First-principles data

r2SCAN+rVV10 predicts that a ferroelectric Pca2_1 Hf0.5Zr0.5O2(001) film sandwiched between Ta-terminated TaN(111) electrodes under short-circuit conditions (8 cation planes thick, ordered alloy, rock-salt TaN strained to fit the film, abrupt single-domain model, polarization counted from cubic fluorite, with 1/2 O added and 1/2 H added for each outermost cation at its top interface, polarized toward the top interface) (remark: not checked against measurements; an electrode reconstructed) has an out-of-plane zero-field polarization of the structure in the film's middle (counted from cubic fluorite) of 57.0 μC/cm², an electric displacement field in the film's middle of 57.9 μC/cm² and an out-of-plane strain in the film's middle (relative to the bulk at the same in-plane lattice) of -0.1 %.
r2SCAN+rVV10 gives a shorted capacitor of polar (Pca21) Hf0.5Zr0.5O2 (001) between W(110) electrodes (8 cation planes thick, ordered alloy, bcc W strained to fit the film, abrupt single-domain model, polarization counted from cubic fluorite, with Nb in place of the metal of the electrode's first plane at its top interface, polarized toward the top interface) (remark: not checked against measurements) an out-of-plane zero-field polarization of the structure in the film's middle (counted from cubic fluorite) of 51.5 μC/cm², an electric displacement field in the film's middle of 50.8 μC/cm², an out-of-plane strain in the film's middle (relative to the bulk at the same in-plane lattice) of -0.1 % and a mean out-of-plane polar cation-anion offset in the bulk of 0.29 Å.
r2SCAN+rVV10 gives a shorted capacitor of wurtzite Al0.67Sc0.33N (0001) on W(110) and under Al(111) (8 cation planes thick, ordered alloy with zigzag chains of the rarer cation, bcc W and fcc Al strained to fit the film, abrupt single-domain model, polarized toward the top interface) (remark: not checked against measurements) an out-of-plane zero-field polarization of the structure in the film's middle (counted from the layered hexagonal structure) of 107.0 μC/cm², an electric displacement field in the film's middle of 107.6 μC/cm², an out-of-plane strain in the film's middle (relative to the bulk at the same in-plane lattice) of 0.1 % and a mean out-of-plane polar cation-anion offset in the bulk of 0.50 Å.
r2SCAN+rVV10 predicts that a shorted capacitor of wurtzite Al0.67Sc0.33N (0001) on Pt(111) and under Zr-ended ZrN(111) (8 cation planes thick, ordered alloy with zigzag chains of the rarer cation, fcc Pt and rock-salt ZrN strained to fit the film, abrupt single-domain model, polarized away from the top interface) (remark: not checked against measurements) has an out-of-plane zero-field polarization of the structure in the film's middle (counted from the layered hexagonal structure) of 112.5 μC/cm², an electric displacement field in the film's middle of 116.1 μC/cm², an out-of-plane strain in the film's middle (relative to the bulk at the same in-plane lattice) of 0.8 % and a mean out-of-plane polar cation-anion offset in the bulk of 0.50 Å.
r2SCAN+rVV10 predicts that a capacitor stack at 0 V (film: wurtzite ZnO (0001), both electrodes: Co (0001)) (8 cation planes, hcp Co clamped to the film's in-plane lattice parameter, abrupt single-domain supercell) (remark: not checked against measurements; an electrode reconstructed; carriers spilled into the film in r2SCAN+rVV10, so barriers and fields reflect a pinned band edge, not the interface) has an out-of-plane zero-field polarization of the structure in the film's middle (counted from the layered hexagonal structure) of 87.7 μC/cm² and an electric displacement field in the film's middle of 90.1 μC/cm².
r2SCAN+rVV10 gives a shorted capacitor of polar (Pca21) Hf0.5Zr0.5O2 (001) on Ti-ended TiN(111) and under Ta-ended TaN(111) (8 cation planes thick, ordered alloy, rock-salt TiN and rock-salt TaN strained to fit the film, abrupt single-domain model, polarization counted from cubic fluorite, polarized toward the top interface) (remark: not checked against measurements) an out-of-plane zero-field polarization of the structure in the film's middle (counted from cubic fluorite) of 61.6 μC/cm², an electric displacement field in the film's middle of 63.7 μC/cm², an out-of-plane strain in the film's middle (relative to the bulk at the same in-plane lattice) of -0.3 % and a mean out-of-plane polar cation-anion offset in the bulk of 0.29 Å.
r2SCAN+rVV10 predicts that a Pca2_1 Hf0.5Zr0.5O2(111) ferroelectric capacitor with Pt(111) electrodes under short-circuit boundary conditions (6 cation planes thick, ordered alloy, fcc Pt strained to fit the film, abrupt single-domain model, polarization counted from cubic fluorite, with La in place of all the outermost cations and 1/2 O removed for each outermost cation at its top interface, polarized toward the top interface) (remark: not checked against measurements; an electrode reconstructed) has an out-of-plane zero-field polarization of the structure in the film's middle (counted from cubic fluorite) of 38.1 μC/cm², an electric displacement field in the film's middle of 39.8 μC/cm² and an out-of-plane strain in the film's middle (relative to the bulk at the same in-plane lattice) of 0.1 %.
r2SCAN+rVV10 gives a shorted metal-ferroelectric-metal structure of Pca2_1 ZrO2(001) with W(110) as top and bottom electrodes (8 cation planes thick, bcc W strained to fit the film, abrupt single-domain model, polarization counted from cubic fluorite, with 1/2 O added for each outermost cation at its top interface, polarized away from the top interface) (remark: not checked against measurements) an out-of-plane zero-field polarization of the structure in the film's middle (counted from cubic fluorite) of 58.2 μC/cm², an electric displacement field in the film's middle of 59.2 μC/cm², an out-of-plane strain in the film's middle (relative to the bulk at the same in-plane lattice) of -0.3 % and a mean out-of-plane polar cation-anion offset in the bulk of 0.29 Å.
r2SCAN+rVV10 predicts that a polar orthorhombic Hf0.5Zr0.5O2(001) thin film (space group Pca2_1) with silicon-terminated CoSi2(001) top and bottom electrodes shorted together (8 cation planes thick, ordered alloy, fluorite-type CoSi2 strained to fit the film, abrupt single-domain model, polarization counted from cubic fluorite, with 1/2 N added for each outermost cation at its top interface, polarized toward the top interface) (remark: not checked against measurements; the electrode is strained by up to 5.1%) has an out-of-plane zero-field polarization of the structure in the film's middle (counted from cubic fluorite) of 50.5 μC/cm², an electric displacement field in the film's middle of 49.3 μC/cm² and an out-of-plane strain in the film's middle (relative to the bulk at the same in-plane lattice) of 0.1 %.